{"compound": "Hf2ZrSiO8", "space_group": "I-4", "method": "MS0", "mixing enthalpy with respect to I-42m Zr3SiO8 and I-42m Hf3SiO8 [meV/atom]": 1.148}